DFT results

InBN2 in Cm by PBE -> electron effective mass m* 0.20 m_e